TiNi2As2 (P-3m1)
functional: HSE06
computed band-gap energy: 0.00 eV